Crystal & Space group & Theory & Atomic volume [A^3/atom] \\
\hline
BeGeAs2 & I-42d & r2SCAN+rVV10 & 19.6 \\